Computed values

## RuIn3 (P42/mnm), (100) surface, 17.5 Å film
DFT (PBEsol) results
surface energy per unit area: 1.55 J m⁻²

## Al$_{13}$Ba$_7$ (P$\bar{3}$m1)
DFT (PBEsol) results
cell length a: 5.955 Å
c: 16.98 Å
experiment: a = 6.099, c = 17.269 Å (single crystal, X-ray diffraction)